First-principles data

chalcopyrite magnesium silicon diphosphide / r²SCAN+D3(BJ)-ATM / maximum phonon frequency at Γ (simulation cell) 487.6 cm^-1
SrRuO3 [I4/mcm], +0.5% biaxial strain in the (110) plane / r2SCAN meta-GGA / magnetic moment 0.40 Bohr magnetons per atom; vs experimental value: unstrained SrRuO3 (perovskite): saturation moment per atom 0.32 μB (approximate, ground state)
Mo5WCo2 [P-4m2] / HSE12s / magnetic moment 0.75 Bohr magnetons per atom
LaPdIn2Si [Imm2] / HSE06 hybrid DFT / atomic volume 22.1 Å^3/atom
Ag3AlGa2O6 [C2/m] / GW (G₀W₀@r²SCAN) / calculated band gap 2.39 eV
In2Al3P4Sb [R3m], +2% biaxial strain in the (11-20) plane / r2SCAN meta-GGA / E(ε) − E(0) 8.943 meV atom⁻¹ / average in-plane stress (tensile positive) 2.888 GPa
Sr2LaYAg2Se6 [Cm] / r2SCAN meta-GGA / calculated band gap 1.18 eV
NbMoRu [P4/nmm] / HSE06 hybrid DFT / softest optical mode frequency at q = 0 (negative if unstable) 73.69 cm^-1
TaAu3 [P4/mmm] / DFT (PBEsol) / ρ0λ within the basal plane 7.354 10⁻¹⁶ Ω m² / c-axis resistivity–mean free path product 13.46 10⁻¹⁶ Ω m²
ZrPtIn [F-43m] / DFT (PBEsol) / DOS within ~0.2 eV of EF 1.924 states/eV per atom / Fermi velocity averaged over the Fermi surface 1.638 10⁵ m/s
Zr2PtPdGa2 [P-6m2] / PET-OMAD-S (machine-learned potential) / formation energy -0.86 eV atom⁻¹
TaWSe3Te [P3m1] / rVV10 / softest optical mode frequency at q = 0 (negative if unstable) 18.45 cm^-1